Calculated properties

Task: estimate the r2SCAN result for CuAl2 (I4/mcm) (C16 structure, in shear on (110) along [001], other stresses relaxed) (remark: the structure may change to another form before the highest stress; past the first instability in r2SCAN).
Answer: strain normal to the shear plane at 38.5% shear strain 11.3 %

Q: What does r2SCAN give for LiF (Fm-3m) (in shear on (001) along [110], other stresses relaxed)?
A: The strain normal to the shear plane at 1.4% shear strain is 0.0 %, the strain normal to the shear plane at 3.5% shear strain is 0.1 %, the strain normal to the shear plane at 7% shear strain is 0.4 %, the strain normal to the shear plane at 10.5% shear strain is 1.0 %, the strain normal to the shear plane at 14% shear strain is 1.8 % and the strain normal to the shear plane at 17.5% shear strain is 3.0 %.

Task: estimate the r2SCAN result for cubic ruthenium silicide (RuSi) (Pm-3m, no. 221) (in shear on (110) along [001], other stresses relaxed) (remark: past the first instability in r2SCAN).
Answer: strain normal to the shear plane at 35% shear strain 9.9 %

Task: estimate the r2SCAN result for an ordered alloy with tin at a site fraction x = 1/16 on the germanium sublattice of Ge (Fd-3m, no. 227) (neutral Ge15Sn cell of symmetry F-43m, in shear on (111) along [11-2], other stresses relaxed).
Answer: strain normal to the shear plane at 1.4% shear strain 0.0 %, strain normal to the shear plane at 3.5% shear strain 0.1 %, strain normal to the shear plane at 7% shear strain 0.2 %, strain normal to the shear plane at 10.5% shear strain 0.3 %, strain normal to the shear plane at 14% shear strain 0.4 % and strain normal to the shear plane at 17.5% shear strain 0.4 %

Task: estimate the r2SCAN result for cubic Nb (Im-3m, no. 229) (in shear on (112) along [11-1], other stresses relaxed) (remark: the structure may change to another form before the highest stress).
Answer: strain normal to the shear plane at 8.8% shear strain 3.6 %, strain normal to the shear plane at 10.5% shear strain 4.0 %, strain normal to the shear plane at 14% shear strain 4.5 %, strain normal to the shear plane at 17.5% shear strain 5.0 %, strain normal to the shear plane at 21% shear strain 5.5 % and strain normal to the shear plane at 24.5% shear strain 5.9 %

Q: What does r2SCAN give for monoclinic zirconium oxide (ZrO2) (P21/c, no. 14) (baddeleyite structure, axes a < b < c, β = 99°, in shear on (110) along [001], other stresses relaxed)?
A: The strain normal to the shear plane at 1.4% shear strain is 0.0 %, the strain normal to the shear plane at 3.5% shear strain is 0.1 %, the strain normal to the shear plane at 7% shear strain is 0.2 %, the strain normal to the shear plane at 8.8% shear strain is 0.2 %, the strain normal to the shear plane at 10.5% shear strain is 0.3 % and the strain normal to the shear plane at 12.2% shear strain is 0.4 %.

Q: What does r2SCAN give for cubic aluminum arsenide (AlAs) (F-43m, no. 216) (under a constant hydrostatic pressure of 4 GPa, in shear on (111) along [11-2], other stresses relaxed, stress and strain counted from the hydrostatic state)?
A: The strain normal to the shear plane at 1.4% shear strain is 0.0 %, the strain normal to the shear plane at 3.5% shear strain is 0.0 %, the strain normal to the shear plane at 7% shear strain is 0.0 %, the strain normal to the shear plane at 10.5% shear strain is 0.0 %, the strain normal to the shear plane at 14% shear strain is -0.1 % and the strain normal to the shear plane at 17.5% shear strain is -0.2 %.

Q: What does r2SCAN give for hexagonal Re (P63/mmc, no. 194) (in shear on (0001) along [2-1-10], other stresses relaxed) (remark: in r2SCAN the structure is unstable, or nearly so, even before it's strained)?
A: The strain normal to the shear plane at 14% shear strain is 0.2 % and the strain normal to the shear plane at 17.5% shear strain is 0.2 %.